{"formula": "interstitial F at the coincidence interface of C54 TiSi2(001) with N-terminated TiN(111)", "case": "most stable interstitial site, one solute atom per 1.38 nm², matched at 7:19 surface cells, rotated by 4.2°, TiN strained by -3.1% and -3.6%, with a the shortest axis and c the longest", "xc": "r²SCAN", "remark": "not checked against measurements; an idealized interface, with no sites tried inside the TiN", "segregation energy from an interstitial site in bulk TiSi2 (negative if bound) [eV]": -2.79}